{"formula": "CsLuMnO3", "sg": "#63", "xc": "r²SCAN+U", "distance to the next valence band of its spin [eV]": 0.00}